Simulation summary

Compound, Space group, System, Theory, Remark, Result
trigonal Zr₄Al₂CO, P3̄1m, -, DFT (PBEsol), -, calculated band gap 0.00 eV
BiSbTe₃, -, "2D form, isotropic in-plane strain of +0.8%", DFT (PBEsol), without LO-TO splitting, top optical phonon 167 cm-1